- substitutional N_O in the TiN(001)-electrode/a-HfO2/TiN(001)-electrode stack, within the amorphous HfO2 layer, d = 4.5 Å from the electrode's outermost plane, interface 1, 3 Hf neighbours, 8.6×10¹³ cm^-2: r2SCAN meta-GGA (remark: one site in one model; the defect moves or rebonds away from this site; includes a wider rearrangement of the stack; only its sign was checked against measurements) electron barrier shift (positive for an increase in effective work function) 0.38 eV
- interstitial B at the coincidence interface of tetragonal MoSi2(110) with bcc Ta(110), areal solute density 1/1.06 nm⁻², commensurate 3:7 surface cells, θ = 24.7°, ε(Ta) = 1.4%, -3.1%: r2SCAN meta-GGA (remark: this method missed its lab check; an idealized interface, with no sites tried inside the Ta; the conductor would break within itself first) solute-induced change in the work of separation per solute atom in the Rice-Wang model, solute on the MoSi2 side after fracture (negative = embrittling) 0.69 eV, change in Griffith work of interfacial separation due to the solute, per unit area, solute on the MoSi2 free surface after cleavage 0.10 J/m2
- defective rutile TiO2 with 2 Ti substituted by W and 1 additional Ti atom removed in a cell of 16 formula units, lowest arrangement found, stress-free, space group Fmmm, the ideal rutile cell's axes a ≤ b, single domain at 0 K and fixed strain: DFT-LDA (remark: the same calculation in r2SCAN+rVV10 missed its lab check; functionals disagree on whether it's polar; undoped rutile TiO2 comes out much too soft) mean static relative permittivity 196, static dielectric constant along a 150, static κ along the b axis 150, zero-frequency relative permittivity for E ∥ c 288
- wet-etch step in which HCl in water breaks the Ge-O bond of the GeO cluster model Ge(OH)-OGeOH, 1 M pre-complexed etchant, +3 explicit H2O, associative route: PBE0-D3(BJ)/SMD//B3LYP-D4 (remark: this method missed its lab check; the change with temperature is unreliable) log10 of the per-bond transition state theory rate in s⁻¹ at 80 °C with 1 M preformed etchant complex 9.2
- Si–Ge bond oxidation in SiH(OH)2-GeH3 (SiGe model cluster) by aqueous ClO⁻, stepwise oxidation mechanism, 3 additional explicit waters, etchant concentration 1 mol/L: r²SCAN-D4/SMD//B3LYP-D4 (remark: this method missed its lab check; the change with temperature is unreliable; only the oxidant's O transfer was searched, and its Cl transfer may be much faster; ωB97M-V's barriers for Ge and SiGe are far above those from measured etch rates) log10 of the reaction rate per bond in 1/s from the Eyring equation at 80 °C with 1 M etchant 6.9
- (CH3)3CNH2* → CH3C(CH2)(CH3)NH2* + H* on Rh(111) at a MeCp precoverage of 1.9 nm⁻², slab area 1.57 × 10⁻¹⁴ cm² per cell: harmonic transition-state theory on optB88-vdW//rev-vdW-DF2 (remark: the same calculation in rev-vdW-DF2 missed its lab check on clean surfaces' barriers; may be too fast, as any rise to the separated fragments isn't counted) log10 of the forward rate constant in s⁻¹ at 200 °C 3.4, log10 of the forward rate constant in s⁻¹ at 300 °C 5.0, log10 of the forward rate constant in s⁻¹ at 400 °C 6.1
- non-crystalline In-Ga oxide of metal composition In:Ga = 2:1, In atom (neighbours O at 2.08, 2.19, 2.22, 2.23, 2.25 and 2.61 Å; nearest metal Ga at 3.09 Å; 3.42 Å from the defect) at an O vacancy with one H 2.7 Å away (charge 0; as H on metal; the missing O was bonded to 2 In and 2 Ga; the metals nearest to the vacant site are In at 1.9 Å, Ga at 2.1 Å, In at 2.2 Å, Ga at 2.5 Å and Ga at 3.6 Å): HSE06 on r²SCAN geometries (remark: a learned potential made the glass; this form is never the stable one in HSE06) s-channel spin population in the atom's projector augmented-wave sphere 0.002 electrons, p contribution to the atom's net spin in its projector augmented-wave (PAW) sphere 0.001 electrons, d spin density integrated over the atom's PAW sphere 0.000 electrons
- hydroxylated m-ZrO2(-111) at a bridging OH coverage of 4.5 nm⁻², Cl atom (in Cl2Hf; bonded to Hf) of the adsorbed product of the step O-H* + O-HfCl3* → (O)2HfCl2* + HCl (earlier: HfCl4 binds at O-H and loses Cl as HCl), coverage = 0.75/nm2: PBEsol ΔSCF on r²SCAN+rVV10 geometries (remark: its lab check passed, but had no case like this; the product may have lower forms) BE(Cl 2p3/2) relative to E_vac of the surface prior to adsorption (single-line experimental calibration) 202.83 eV
- SiO2/Si(111) interface, Si atom (bonded to 4 Si at 2.38 to 2.48 Å; 1.4 Å from the defect's centre; 0.4 Å into the Si from the interface) at an O vacancy (charge 0; 1.0 Å into the amorphous SiO2 from the interface) in a stack: r²SCAN ΔSCF on HSE06 geometries (remark: atoms' shifts narrowly missed their lab check; one small model of the interface; the frozen core made Si's shifts 12% too large in test molecules) Si 2p chemical shift relative to the same atom in the absence of the defect -0.69 eV
- InGaZnO4 (P2/m), Sn on Ga's site next to a vacancy of Ga, with its cations ordered, net spin 2 μB at charge 0 and 1 μB at charge -1: HSE06 hybrid DFT (remark: one charge is never the lowest (negative U); the spin is unsure; such values missed their lab check) lattice relaxation energy in charge state 0, starting from the relaxed structure of charge state -1 0.82 eV, dimensionless Huang–Rhys coupling constant S for the defect relaxing in charge state 0 from its charge -1 geometry 27, effective vibrational energy ħΩ of the charge 0 state along the 0/-1 configuration coordinate 23 meV, lattice relaxation energy in charge state -1, starting from the relaxed structure of charge state 0 1.11 eV, dimensionless Huang–Rhys coupling constant S for the defect relaxing in charge state -1 from its charge 0 geometry 33, effective vibrational energy ħΩ of the charge -1 state along the 0/-1 configuration coordinate 29 meV
- Ge(111) surface with each topmost Ge atom bonded to one H atom, etch step (*Ge)SiH2F → *GeH + SiHF(g) (SiHF leaving), simulation box with 1.25 nm² in-plane area: HSE06-D3(BJ)//r²SCAN+rVV10 with a ωB97M-V cluster correction (remark: r2SCAN+rVV10 missed its lab check on desorption) reaction energy to separated products 2.42 eV
- a bilayer of PtSSe (S-Pt-Se from the bottom) on PtS2 with its upper layer shifted 1/6 of the cell's long diagonal from AbC CbA stacking, sites lettered from the bottom, anions in capitals, strained to a common lattice, AbC AcB is at 1/3: r²SCAN+rVV10 (remark: not checked against measurements) stacking energy with respect to AbC AcB 72.74 meV per unit cell, interlayer gap Δz between the interfacial atomic planes 3.389 angstrom, potential step (top vacuum minus bottom vacuum) 729.6 mV
- gaseous Ni(allyl)(hfac), name: (allyl)(hexafluoroacetylacetonato)nickel: ωB97X-D3(BJ) E_ZPE 3.818 eV
- Nb at the Σ3 symmetric tilt boundary with (111) boundary plane and [1-10] tilt axis in fcc Cu, areal solute density 1/0.66 nm⁻²: r2SCAN meta-GGA (remark: this method missed its lab check) segregation energy at the preferred site with respect to the substitutional position in bulk Cu (negative = exothermic) -0.02 eV
- polar orthorhombic (Pca21) HfO2 with Ca on 3.12% of the cation sites, compensating vacancies on 1.56% of the O sites and uncompensated vacancies on 1.56% of the O sites, stress-free, one quasi-random Hf31CaO62 cell, single domain, axis 1 the long one and 3 along the polarization as counted from fluorite: r²SCAN+rVV10 (remark: not checked against measurements) piezoelectric stress constant e33 -1.38 C/m², piezoelectric stress constant e31 -1.25 C/m², piezoelectric stress constant e32 -1.36 C/m², piezoelectric stress constant e15 -0.17 C/m², piezoelectric stress constant e24 0.62 C/m²
- non-crystalline Ga-Zn oxide of metal composition Ga:Zn = 1:1, O atom (bonded to 2 Ga and 1 Zn; 3.60 Å from the defect) at interstitial H (charge +1; as a hydroxyl; nearest metals Zn at 2.5 Å, Ga at 2.5 Å, Zn at 2.5 Å, Zn at 2.6 Å and Ga at 2.8 Å): HSE06 on r²SCAN geometries (remark: such values missed their lab check; a learned potential made the glass; includes a lasting rearrangement of the glass) C_Q (e²qQ/h) of ¹⁷O -5.87 MHz
- (Li, Si)-codoped GaN in the rocksalt structure (12.5% and 25% of cation sites, respectively), unstressed, disorder represented by a single Ga30Si12Li6N48 quasirandom cell: HSE06 on r²SCAN+rVV10 geometries (remark: the same calculation in r2SCAN+rVV10 missed its lab check) total energy difference with respect to the wurtzite phase 711.0 meV per formula unit
- α-Al2O3 (0001), clean surface, reaction AlCl3(THF)2* + 3 H* (on O) → Al vacancy holding 3 H + AlCl3(THF)2(g) at a top Al atom (originally bonded to 3 O), periodic surface cell, 1.37 nm² in area: ωB97M-V//r²SCAN+rVV10 (remark: not checked against measurements; a state may be metastable; crowded by its periodic images) desorption energy of the etching product 2.97 eV
- gaseous SiH3(NSi2H6), name: trisilylamine (TSA): binary-encounter-Bethe (BEB) theory on Hartree-Fock orbitals with an ωB97M-V threshold (remark: this method missed its lab check) peak value of the total electron ionisation cross-section Q_ion 13.8 Å²
- amorphous InGaZnO_x (In/Ga/Zn molar ratio 3/1/1), O atom (bonded to 3 In; to 4 In without the defect; 1.47 Å from the defect) at an O vacancy (charge +2; the missing O was bonded to 4 In; nearest metals In at 2.2 Å, In at 2.5 Å, In at 2.6 Å, In at 2.7 Å and In at 3.1 Å): LAK on r²SCAN geometries (remark: such values missed their lab check; a learned potential made the glass) C_Q (e²qQ/h) of ¹⁷O -2.20 MHz
- wurtzite AlN (P63mc), interstitial Al, net spin 0 μB at charge +3 and 1 μB at charge +2, in a metastable form at charge +2: r2SCAN meta-GGA (remark: one charge is never the lowest (negative U); one vibration describes it poorly; such values missed their lab check) dimensionless Huang–Rhys coupling constant S for the defect relaxing in charge state +3 from its charge +2 geometry 43, effective vibrational energy ħΩ of the charge +3 state along the +3/+2 configuration coordinate 35 meV, effective vibrational energy ħΩ of the charge +2 state along the +3/+2 configuration coordinate 31 meV, emission linewidth at 0 K for hole capture by the +2 charge state 0.46 eV
- [Y(HSO4)(H2O)8]2+ in water, tricapped trigonal prismatic, singlet, ligand bound by 1 sulfuryl O, protonated at sulfuryl O; ligand, in any protonation state: sulfate: ωB97M-V/SMD//B3LYP-D4 with 12 explicit outer waters intrinsic atomic orbital charge summed over the explicit outer waters 0.66 e
- NiSi2 (No. 225), C1 fluorite lattice, fully relaxed shear along [110] on the (001) plane: r2SCAN meta-GGA (remark: past the first instability in r2SCAN) relative volume change at 31.5% shear strain 4.7 %, relative volume change at 35% shear strain 5.7 %, relative volume change at 38.5% shear strain 6.8 %, relative volume change at 39.4% shear strain 6.9 %
- clean (110) surface of molybdenum, band of the bend of CH bonded to two C and Mo (mixed with the bend of CH bonded to two C and two Mo; the 3rd highest in wavenumber of 6 such; 2 modes per cell) at the reacting site after the step aniline → NHPh* + H* (aniline dissociates at a bond to H), computational cell 1.1 nm² in area: r²SCAN+rVV10 (remark: such values missed their lab check in r2SCAN+rVV10; the product may have lower forms) harmonic wave number of the lowest-energy mode in the band 1086 1/cm, highest harmonic normal-mode frequency within the band 1095 1/cm